DFT results

1. InAl<sub>5</sub>N<sub>6</sub> [P31m], (10-10)-oriented surface, d<sub>slab</sub> = 4.8 Å: LDA ionization energy 5.83 eV